Computed values

LiNbSeO6 (R3) by GGA-PBEsol → mean atomic volume 10 Å^3/atom